Simulation summary

Rh6NaSi4 in P-6m2, no. 187 / r2SCAN / E_f -0.79 eV per atom
SnInY2 in P21/m, no. 11 / r2SCAN / E_f -0.76 eV per atom
C13H9NO5 in P-1, no. 2 / r²SCAN+rVV10 / E_f -0.30 eV per atom
K3MoOS4H in Pmn21, no. 31 / r²SCAN+rVV10 / E_f -1.28 eV per atom
In3Sr in Cmcm, no. 63 / r2SCAN / E_f -0.44 eV per atom
Lu5Ge3C in P63/mcm, no. 193 / r2SCAN / E_f -0.84 eV per atom
PtCo3 in Cmmm, no. 65 / r2SCAN / E_f -0.02 eV per atom
MoTlRbS4 in Cmcm, no. 63 / r²SCAN+rVV10 / E_f -0.80 eV per atom
SrSnVO5 in C2/c / r²SCAN+U / E_f -2.54 eV per atom
Cm2MoN4 in Fddd / r2SCAN / E_f -1.23 eV per atom
Sr2Ag2Ge in C2/c / r2SCAN / E_f -0.39 eV per atom
Pt2Co3Fe2 in C2/m, no. 12 / r2SCAN / E_f -0.12 eV per atom